Calculated properties

With HSE06, we obtain for cubic Cs<sub>2</sub>TlGaF<sub>6</sub> [Fm-3m] a calculated band gap E<sub>g</sub> of 6.14 eV.